With r2SCAN+rVV10, we obtain for Si₂H₆ adsorbed on hydroxylated wurtzite ZnO(0001) with 5.6 bridging OH per nm² (0.92 intact molecules per nm²) (remark: the slab has an unscreened polarization field; at best metastable, as a reacted form is lower in r2SCAN+rVV10; a bond of the surface opens) a length of the shortest adsorbate-to-surface Si-O bond of 1.69 angstrom, a maximum adsorption-induced Si–H bond length change of 0.159 angstrom and a largest Si-Si bond length change upon adsorption of 0.130 angstrom.